DFT results

formula; space group; case; theory; work function Φ [eV]
PtNiGe2(010) slab; P2_1/m, monoclinic; 3.6-Å-thick slab; PBE; 4.84